Bi1 I3 (space group P-31m); LDA; directional harmonic mean hole mass ⟨1/m<sub>h</sub>*⟩⁻¹ 1.252 m_e
Sc3GaO6 (space group R3), -1.5% biaxial strain in the (11-20) plane; vdW-DF (remark: doubtful); directional harmonic mean hole mass ⟨1/m<sub>h</sub>*⟩⁻¹ 1.415 m_e
Cl1 Cs2 F1 (space group R-3m); GGA-PBEsol (remark: doubtful); directional harmonic mean hole mass ⟨1/m<sub>h</sub>*⟩⁻¹ 2.490 m_e
ScLuO3 (space group R32); GGA-PBE (remark: doubtful); directional harmonic mean hole mass ⟨1/m<sub>h</sub>*⟩⁻¹ 1.739 m_e
LiNbCl6 (space group R-3), -2.4% uniaxial strain along [0001], other dimensions held; LDA; directional harmonic mean hole mass ⟨1/m<sub>h</sub>*⟩⁻¹ 0.857 m_e
Na1 Sb1 Te2 (space group R-3m); PBE+D3(BJ); directional harmonic mean hole mass ⟨1/m<sub>h</sub>*⟩⁻¹ 0.494 m_e
Hf1 O6 Sr2 Ti1 (space group I4/m); GGA-PBE (remark: doubtful); directional harmonic mean hole mass ⟨1/m<sub>h</sub>*⟩⁻¹ 2.018 m_e
Ge1 O8 Ti3 (space group R3m), (0001) in-plane biaxial strain of +2.4%; LDA (remark: doubtful); directional harmonic mean hole mass ⟨1/m<sub>h</sub>*⟩⁻¹ 1.552 m_e